tetragonal LaScTiIr<sub>2</sub> [#119], zirconium substituting for scandium, 1 out of 5 by HSE06 (remark: doubtful: the average over energy may be far from the value at the Fermi level itself, and can even change the other way) => N(E) within ~0.4 eV of E<sub>F</sub> 0.753 states/eV per atom